Calculated properties

r2SCAN+rVV10 gives 51TiO2·49TeO2 glass (remark: a learned potential made the glass) an electronic contribution to the dielectric constant of 4.93 and a static relative permittivity of 23.6.
r2SCAN+rVV10 gives 69.1HfO2·26.2SiO2·4.7Al2O3 glass (remark: a learned potential made the glass) an electronic contribution to the dielectric constant of 3.66 and a static relative permittivity of 14.1.